Computed values

* BaAl2HfO6 (P4/mmm): DFT-HSE06 computed minimum direct energy gap 4.063 eV
* tetragonal LaOF (P4/nmm), -3.6% uniaxial strain along [110], other dimensions held: DFT-PBE computed minimum direct energy gap 4.656 eV
* gallium telluride (GaTe), 2D sheet: GLLB-SC computed minimum direct energy gap 2.261 eV
* WMoS4 (P-6m2), +2.4% uniaxial strain along [11-20], other dimensions held: PBE0@PBE computed minimum direct energy gap 2.617 eV; vs experiment: unstrained Mo0.5W0.5S2 (alloy, P63/mmc): smallest direct gap = 1.86 eV (300 K, A exciton transition energy, exciton binding not added)
* GeCO4 (C2): DFT (LDA) computed minimum direct energy gap 3.272 eV
* rutile tin dioxide (P42/mnm, No. 136): DFT (LDA) computed minimum direct energy gap 1.089 eV; vs experiment: band gap = 3.47 eV (298 K)
* CsRbSr2I6 (P4/mmm, No. 123): DFT-PBE computed minimum direct energy gap 3.770 eV
* SiCO4 (P21, No. 4), biaxially strained by -2.4% in the (001) plane: HSE06@PBE computed minimum direct energy gap 8.547 eV